Simulation summary

a-GaZnO (Ga:Zn = 1:5), O atom (of a hydroxyl; neighbours Zn at 1.99 Å (which has 4 O), Zn at 2.09 Å (4 O), Zn at 2.10 Å (4 O); H at 0.968 Å; 0.97 Å from the defect) at interstitial H (charge +1; as a hydroxyl; nearest metals Zn at 2.4 Å, Zn at 2.6 Å, Zn at 2.6 Å, Zn at 3.0 Å and Ga at 3.0 Å), smeared by 1 eV, energy axis anchored to the peak position measured for ZnO by LAK with a full core hole on r2SCAN geometries (remark: not checked against measurements; a learned potential made the glass) -> peak cross-section of the O K-edge absorption (the only peak) 1.23 Mb